First-principles data

| compound | system | functional | remark | result |
|---|---|---|---|---|
| bare In0.5Ga0.5As(110) | etch step *InCl2 + Cl2(g) → *InCl2-Cl + Cl (on 1 As and 1 In) (Cl2 splitting its Cl-Cl bond; once the site has reacted with 2 Cl2), 1.46 nm² cell | rev-vdW-DF2//r2SCAN+rVV10 | not checked against measurements; a barrierless path may exist; a lower path may exist; a surface atom is also pulled from its site; the alloy is an ordered stand-in; the saddle may be that of another motion | activation barrier (from an intermediate) 0.22 eV; transition-state energy (relative to the separated reactants) -0.37 eV; overall barrier (largest rise from any state to a later one) 0.29 eV |
| a-Al2O3 with an OH site density of 7.2 sites/nm² | reaction OctSH → C8H17S* + H* (by S-H scission; OctSH = 1-octanethiol), 2.22 nm² supercell | optB88-vdW//r2SCAN+rVV10 | r2SCAN+rVV10 missed its lab check on barriers; one patch of a glass that a learned potential made; the slab has a lower form | activation barrier (from the adsorbed state) 0.70 eV; transition-state energy (relative to the separated reactants) -0.80 eV |
| OH-terminated 4H-SiC(0001) (one OH per surface Si atom) | reaction O-H* + MoOCl4 → O-MoOCl3* + HCl, 0.98 nm² supercell | optB88-vdW//r2SCAN+rVV10 | r2SCAN+rVV10 missed its lab check on barriers; a higher saddle may lie on the way; an electron probably moves on adsorption; on the hexagonally stacked one of this polytype's two terraces | activation barrier (from the adsorbed state) 1.18 eV |
| pristine TiN(100) | reaction IiPr → C9H15N2* + H* (by C-H scission, with the H going to the surface's N; IiPr = 1,3-diisopropylimidazol-2-ylidene), 1.16 nm² supercell | RPBE//r2SCAN+rVV10 | r2SCAN+rVV10 missed its lab check on barriers; crowded by its periodic images | activation barrier (from the adsorbed state) 1.37 eV; transition-state energy (relative to the separated reactants) 1.48 eV |
| Ge(001)-(2×1):H at an in-plane strain of −1.5% | reaction H* + H* → H2(g) (recombinative desorption; both atoms leave one Ge atom) with both atoms from the first of two neighbouring top atoms that aren't dimerised (GeH-H and GeH-H), 2.48 nm² surface cell | HSE06-D3(BJ)//r2SCAN+rVV10 | r2SCAN+rVV10 missed its lab check on barriers | activation barrier 1.73 eV; reverse barrier (from the adsorbed products) 0.73 eV |
| bare molybdenum(110) | reaction GaMe3 → C3H8Ga* + H* (by C-H scission; GaMe3 = trimethylgallium), 1.12 nm² supercell | r2SCAN+rVV10 | this method missed its lab check on barriers; a lower, reacted state exists | activation barrier (from the adsorbed state) 0.49 eV |
| α-cristobalite SiO2(101) with 4.9 single silanols per nm² | reaction O-SiH(NMe2)2* → O-SiH(NMeCH2)* + HNMe2 (hydrogen transfer between ligands; following O-H* + SiH(NMe2)3 → O-SiH(NMe2)2* + HNMe2; the grafted Si is bonded to one O of the surface), 1.63 nm² cell | rev-vdW-DF2//r2SCAN+rVV10 | not checked against measurements; a lower path may exist | activation barrier 2.48 eV |
| otherwise H-covered Ge0.875Sn0.125(001)-2×1, strained to the lattice of Ge (−1.9%) | reaction Ge2H6(g) → GeH3* + GeH3* (dissociative adsorption) at the two atoms of one dimer (bare Ge and bare Ge), 2.56 nm² cell | r2SCAN+rVV10 | this method missed its lab check on barriers; one random arrangement of the alloy | activation barrier (from the adsorbed state) 0.59 eV; transition-state energy (relative to the separated reactants) 0.04 eV; reverse barrier 2.05 eV; overall barrier (largest rise from any state to a later one) 0.59 eV |
| amorphous WO3 with 4.1 × 10¹⁴ OH/cm² (model of W native oxide) | reaction Ru(EtCp)2 → Ru(EtCp)* + EtCp* (Ru(EtCp)2 = bis(ethylcyclopentadienyl)ruthenium), 1.46 nm² supercell | HSE06-D3(BJ)//r2SCAN+rVV10 | r2SCAN+rVV10 missed its lab check on barriers; a higher saddle may lie on the way; one patch of a glass that a learned potential made; the saddle covers only part of the step | activation barrier (from the adsorbed state) 2.88 eV; transition-state energy (relative to the separated reactants) 1.63 eV |
| Si(100)-(2×1), with one H on each dimer atom | reaction Si-H* + Si2H6 → Si-SiH3* + SiH4, 1.18 nm² cell | HSE06-D3(BJ)//r2SCAN+rVV10 | r2SCAN+rVV10 missed its lab check on barriers | activation barrier (from the adsorbed state) 2.24 eV; transition-state energy (relative to the separated reactants) 1.70 eV |
| amorphous MoO3 with 4.1 OH per nm² (a model of molybdenum's native oxide) | reaction OH* + EtOH → OEt* + H2O (EtOH = ethanol), 1.46 nm² cell | ωB97M-V//r2SCAN+rVV10 | r2SCAN+rVV10 missed its lab check on barriers; one patch of a glass that a learned potential made | activation barrier (from the adsorbed state) 1.04 eV; transition-state energy (relative to the separated reactants) 0.02 eV |
| otherwise H-covered Si(001)-2×1 | reaction AsH2* + H* → AsH* + H2(g) (elimination from an adsorbed fragment; the group's H leaves with the other site's H) at the two atoms of one dimer (Ge-AsH2 and Ge-H), 2.36 nm² cell | RPBE//r2SCAN+rVV10 | not checked against measurements; a spin crossing wasn't calculated | activation barrier 1.60 eV; overall barrier (largest rise from any state to a later one, desorption included) 1.60 eV |
| a-HfO2 with an OH site density of 6.7 sites/nm² | reaction O-H* + AsH3 → O-AsH2* + H2, 1.19 nm² supercell | rev-vdW-DF2//r2SCAN+rVV10 | r2SCAN+rVV10 missed its lab check on barriers; a lower path may exist; one patch of a glass that a learned potential made | activation barrier (from the adsorbed state) 2.22 eV; transition-state energy (relative to the separated reactants) 1.80 eV |
| adsorbate-free Co(0001) | etch step XeF2(g) → F (on 3 Co) + XeF (on 2 Co) (XeF2 breaking its Xe-F bond), 0.84 nm² surface cell | r2SCAN+rVV10 | not checked against measurements; no saddle was found | activation barrier (from the start of the path) 0.00 eV |
| Nb(110) with its terrace covered by 4.9 Cl per nm² | etch step *NbOCl2 + *Cl → NbOCl3(g) (the Nb is an adatom, and takes Cl from the terrace), 1.23 nm² surface cell | RPBE//r2SCAN+rVV10 | not checked against measurements; the initial surface has a lower form | activation barrier 0.16 eV |
| hydrogenated a-SiCN containing 39 atom % H (Si36N22C28H54 supercell) | reaction Si-N + HF → Si-F + H-N of one molecule with one Si-N bond, reaction at the bond whose TS lies lowest of those examined | PBE0-D3(BJ) on r2SCAN+rVV10 geometries | barely checked against measurements; the glass is a bond-switching model; probably about 0.2 eV too low, to judge by coupled cluster on molecules; the molecule may have easier ways to react | activation barrier (from the molecule's lowest state beside the bond) 0.45 eV |
| bare W(110) | reaction Zr(NMe2)4 → C8H23N4Zr* + H* (by C-H scission; Zr(NMe2)4 = tetrakis(dimethylamido)zirconium) at a full inhibitor layer of bis(dimethylamino)dimethylsilane (bound by SiMe2(NMe2)2 → SiC4H12N* + C2H6N*; 1.3 per nm²), less one molecule per cell,, 1.48 nm² cell | r2SCAN+rVV10 | not checked against measurements; its electronic state is in doubt | activation barrier (from the adsorbed state) 0.37 eV |
| Si(001)-(2×1):Cl at an in-plane strain of −3.0% | reaction Sn (second layer) + Si (top layer) → Sn (top layer) + Si (second layer) (direct exchange between the top two layers; the two bonded atoms swap places directly, with no adatom or vacancy to help), 2.22 nm² surface cell | RPBE//r2SCAN+rVV10 | not checked against measurements | activation barrier 2.22 eV; reverse barrier 2.39 eV; overall barrier (largest rise from any state to a later one) 2.22 eV |
| β-Ga2O3(010) slab with a fluorinated surface holding 11.6 F per nm² | ligand transfer F* + SiBr4 → Br* + SiFBr3, which hands Br to a top Ga atom (originally bonded to 3 F and 2 O), 1.37 nm² surface cell | RPBE//r2SCAN+rVV10 | r2SCAN+rVV10 missed its lab check on barriers; the saddle covers only part of the step; the surface is metastable, as it has a lower form | activation barrier (from the adsorbed state) 0.65 eV; transition-state energy (relative to the separated reactants) 1.29 eV; reverse barrier (from the adsorbed products) 1.50 eV; overall barrier (largest rise from any state to a later one, desorption included) 1.32 eV |
| bare platinum(111) | reaction Hf(NMe2)4 → C8H23HfN4* + H* (by C-H scission; Hf(NMe2)4 = tetrakis(dimethylamido)hafnium), 1.07 nm² supercell | rev-vdW-DF2//r2SCAN+rVV10 | r2SCAN+rVV10 missed its lab check on barriers; its electronic state is in doubt | activation barrier (from the adsorbed state) 0.72 eV; transition-state energy (relative to the separated reactants) -2.76 eV |
| bare amorphous InGaZnO4 | etch step *ZnCl + HCl(g) → *ZnCl-Cl + H (on 1 O) (HCl splitting its H-Cl bond; once the site has reacted with 1 HCl), at a site with one Zn that starts bonded to O at 1.96, O at 1.97, O at 2.05 and Cl at 2.30 Å, 1.16 nm² cell | HSE06-D3(BJ)//r2SCAN+rVV10 | not checked against measurements; a barrierless path may exist; one patch of a glass that a learned potential made; the reference surface relaxed to a lower form | activation barrier (from the adsorbed state) 0.12 eV; transition-state energy (relative to the separated reactants) -0.31 eV; reverse barrier 0.67 eV |
| adsorbate-free Ir(111) | reaction Pt(MeCp)Me3 → C9H15Pt* + H* (dissociative adsorption), 1.02 nm² surface cell | RPBE//r2SCAN+rVV10 | r2SCAN+rVV10 missed its lab check on barriers | activation barrier (from the adsorbed state) 1.07 eV; transition-state energy (relative to the separated reactants) 1.52 eV; reverse barrier 0.89 eV; overall barrier (largest rise from any state to a later one) 1.52 eV |
| w-CoO(0001) with a bridging OH density of 5.7 × 10¹⁴ cm⁻² (Co native oxide model) | reaction Ru(EtCp)2 → Ru(EtCp)* + EtCp* (Ru(EtCp)2 = bis(ethylcyclopentadienyl)ruthenium), 1.40 nm² supercell | optB88-vdW//r2SCAN+rVV10 | r2SCAN+rVV10 missed its lab check on barriers; a lower path may exist; the saddle covers only part of the step; this method nearly closes the oxide's gap | activation barrier (from the adsorbed state) 2.11 eV; transition-state energy (relative to the separated reactants) 1.00 eV |
| a-Ta2O5 with an OH site density of 4.7 sites/nm² | reaction OH* + BuPO3H2 → O2P(OH)Bu* + H2O (BuPO3H2 = butylphosphonic acid), 1.27 nm² supercell | optB88-vdW//r2SCAN+rVV10 | r2SCAN+rVV10 missed its lab check on barriers; a higher saddle may lie on the way; a lower path may exist; one patch of a glass that a learned potential made; the slab has a lower form | activation barrier (from the adsorbed state) 0.11 eV; transition-state energy (relative to the separated reactants) -2.14 eV |
| otherwise H-covered GaN(0001) | reaction AlCH3(g) + NH2* → NH(AlH(CH3))* (insertion in a surface bond) at a surface Ga atom, H on three top atoms in four, a neighbouring Ga bears H, 1.05 nm² cell | RPBE//r2SCAN+rVV10 | not checked against measurements; a higher saddle may lie on the way; the surface rearranged as it relaxed | activation barrier (from the adsorbed state) 1.90 eV; transition-state energy (relative to the separated reactants) -1.11 eV; reverse barrier 1.48 eV |
| Cu2O(100) with 5.6 bridging OH/nm² (model of native copper oxide) | reaction OH* + aniline → NHPh* + H2O, 1.43 nm² supercell | r2SCAN+rVV10 | this method missed its lab check on barriers | activation barrier (from the adsorbed state) 0.64 eV; transition-state energy (relative to the separated reactants) -0.27 eV |
| pristine (111) facet of bixbyite-phase In2O3 | etch step CHF3(g) → CHF2 (on 1 O) + F (on 2 In) (CHF3 breaking its C-F bond), 1.78 nm² surface cell | HSE06-D3(BJ)//r2SCAN+rVV10 | not checked against measurements | activation barrier (from the adsorbed state) 2.10 eV; transition-state energy (relative to the separated reactants) 1.60 eV; reverse barrier 3.65 eV; overall barrier (largest rise from any state to a later one) 2.10 eV |
| bare Cu(111) | reaction C11H19O2* + H2O → Hthd + OH* at a full inhibitor layer of 2,2,6,6-tetramethyl-3,5-heptanedione (enol) (bound by Hthd → C11H19O2* + ½ H2; 1.3 per nm²), 1.48 nm² cell | r2SCAN+rVV10 | this method missed its lab check on layers' densities and losses; includes a rearrangement of the surface | activation barrier (from the adsorbed state) 0.43 eV |
| La2Si2O7 with an amorphous structure | reaction Si-O + H2O → Si-OH + H-O of one molecule with one Si-O bond, one typical bond, r(Si–O) = 1.6 Å, CN(attacked Si) = 4 O, CN(leaving O) = 1 Si + 2 La, θ at O = 124°, 134° relative to the bond | rev-vdW-DF2 on r2SCAN+rVV10 geometries | barely checked against measurements; a learned potential made the glass; other bonds change too; probably about 0.2 eV too low, to judge by coupled cluster on molecules; the search is unsure in glasses with a metal; the highest of 3 saddles; includes the molecule's move from another atom, where it may react more easily; a higher saddle may lie on the way | activation barrier (from the molecule's lowest state beside the bond) 1.49 eV |
| β-Si3N4(0001), surface coverage 6.0 NH2 nm⁻² and 6.0 NH nm⁻² | reaction N-H* + HfCp(NMe2)3 → N-Hf(NMe2)3* + CpH (first ligand exchange), 1.50 nm² surface cell | r2SCAN+rVV10 | this method missed its lab check on barriers; a higher saddle may lie on the way | activation barrier (from the adsorbed state) 2.09 eV; transition-state energy (relative to the separated reactants) 1.29 eV; reverse barrier (from the adsorbed products) 1.28 eV; overall barrier (largest rise from any state to a later one, desorption included) 2.09 eV |
| clean Si(001)-2×1 terminated by a monolayer of Sb | reaction Si (adatom) + Sb (top layer) → Si (top layer) + Sb (adatom) (an adatom's exchange into the top layer), 2.36 nm² surface cell | r2SCAN+rVV10 | not checked against measurements | activation barrier 0.69 eV; reverse barrier 1.03 eV |
| pristine TiC(100) | reaction BuSH → SBu* + H* (by S-H scission; BuSH = butanethiol), 1.21 nm² supercell | optB88-vdW//r2SCAN+rVV10 | r2SCAN+rVV10 missed its lab check on barriers | activation barrier (from the adsorbed state) 0.37 eV; transition-state energy (relative to the separated reactants) -0.70 eV |